DFT results

the cleavage of the Ge–Ge bond in Ge(GeH₃)(OH)₂-GeH₃ (Ge cluster model) by HF in aqueous solution (1 M etchant, 6 more waters treated explicitly, associative channel) was studied in ωB97M-V/SMD//B3LYP-D4 (remark: this method missed its lab check; the change with temperature is unreliable; ωB97M-V's barriers for Ge and SiGe are far above those from measured etch rates), where its Gibbs energy barrier at 80 °C (largest rise from the reactants or any minimum reached first) equals 137.0 kJ/mol and its log10 of the Eyring rate per bond in s⁻¹ (80 °C, 1 mol/L of etchant) equals -7.4. Within HSE06, Si on Hf's site next to interstitial O in HfO2 (Pca21) (charge -1, spin 1/2, about C1 symmetry, nucleus: Hf with 8 O at 2.08 to 2.36 Å, 2.13 Å from the atom with the most spin) (remark: this charge is never the stable one; the electron may be partly the host's own; the isotropic part lacks core polarization) is found to have an isotropic ¹⁷⁷Hf hyperfine coupling a of -18.9 MHz and an axial ¹⁷⁷Hf hyperfine coupling b (A∥ = a + 2b) of -0.63 MHz. An O atom (bonded to 2 In and 1 Zn at 1.96 to 2.08 Å) in amorphous oxide with a metal composition of In:Ga:Zn = 2:3:1 (defect-free quenched configuration #7) was studied in r2SCAN (remark: such values missed their lab check; a learned potential made the glass), where its quadrupole coupling C_Q of ¹⁷O equals 4.80 MHz and its field-gradient asymmetry η equals 0.53. The band of the Si-O stretch of OH bonded to Hf and Si (one mode per cell) at the reacting site after the step O-H* + Hf(OEt)4 → O-Hf(OEt)3* + EtOH on α-cristobalite SiO₂(101) slab bearing 4.9 single silanols (≡Si-OH) per square nanometer of surface (cell covering 1.6 square nanometres) was studied in rev-vdW-DF2 (remark: the product may have lower forms), where its mean length of the stretching bonds equals 1.661 Å. Within B2GP-PLYP-D3(BJ)//ωB97X-D3(BJ), the gas-phase ion-pair formation e⁻ + AsH(NEtMe)2 → As(NEtMe)2⁺ + H⁻ + e⁻ (remark: not checked against measurements) is found to have a thermochemical threshold energy at 0 K of 7.86 eV. Within HSE06, Zn on B's site in BN (F-43m) (charge +1, spin 1, about C3v symmetry, nucleus: B with 4 N at 1.52 to 1.57 Å, 1.52 Å from the atom with the most spin, mean of 3 alike) (remark: in a test radical the isotropic part was over 25% off the all-electron value) is found to have an isotropic ¹¹B hyperfine coupling a of -6.75 MHz and an axial ¹¹B hyperfine coupling b (A∥ = a + 2b) of 0.53 MHz. the elementary step SiH₂Cl₂* → SiHCl₂* + H* on the F-precovered (10.2 per nm²) Si-terminated IrSi(011) surface, axes b < a < c (1.57 nm² of surface per periodic cell) was studied in RPBE//rev-vdW-DF2 (remark: the layer has a lower arrangement that the search missed; the surface itself rearranges; counts from the reactant's rearranged layer; the search may have missed a lower arrangement of the layer; may include a further rebuilding of the surface; it binds differently on the clean surface), where its energy of the transition state less that on the clean surface, both relative to the gas equals 1.19 eV. Within rev-vdW-DF2//r²SCAN+rVV10, the reaction Hf* + 4 F* + 3 SiI4(g) → Hf vacancy + HfFI3(g) + 3 SiFI3(g) at a top Hf atom (originally bonded to 6 F) on amorphous HfOF₂ (a-HfOF₂) (simulation cell with a 1.39 nm² cross-section parallel to the surface) (remark: r2SCAN+rVV10 missed its lab check on which materials etch; one site of one small amorphous model) is found to have an overall reaction energy per atom removed of 1.84 eV. CH₃F(a) → CH₃(a) + F(a) on the Rh(100) facet was studied in RPBE//rev-vdW-DF2 (remark: not checked against measurements), where its reaction energy (each species adsorbed separately) equals -0.39 eV. Within LAK on r²SCAN geometries, an H atom (of a hydroxyl; nearest O at 0.971 and 1.97 Å; its O has Zn at 1.93 Å (which has 4 O), Zn at 1.97 Å (3 O)) at interstitial H (charge -1; as a hydroxyl; nearest metals Zn at 2.4 Å, Zn at 2.5 Å, Zn at 2.6 Å, Zn at 2.6 Å and Ga at 3.2 Å) in amorphous oxide of Ga and Zn in the atomic ratio 1:2 (remark: such values missed their lab check, which had only other elements; a learned potential made the glass; metals trap two of the electrons, and in HSE06 such forms are almost never as stable as charge +1; includes a lasting rearrangement of the glass) is found to have a quadrupole coupling C_Q of ²H of 0.276 MHz and a field-gradient asymmetry η of 0.03. the aqueous conversion of [Sn(C2H3O2)2(H2O)2] (distorted seesaw, singlet, ligand bound by 2 carboxyl O) to [Sn(C2H3O2)2] (pyramidal, with the ion at the apex, singlet, ligand bound by 4 carboxyl O) (balanced by liquid water; ligand, in any protonation state: acetate) was studied in LC-ωPBE-D3(BJ)/SMD//B3LYP-D4 with no outer waters (remark: not checked against measurements), where its standard Gibbs energy change at 25 °C equals -17.6 kJ/mol. gaseous Sn(NH2)3Cl was studied in ωB97X-D3(BJ), where its dipole moment equals 0.44 D.